Computed values

r²SCAN predicts that In₂GaSn₃ (No. 12) has a shortest Ga–Sn distance of 2.83 Å and a shortest In–Sn distance of 2.99 Å.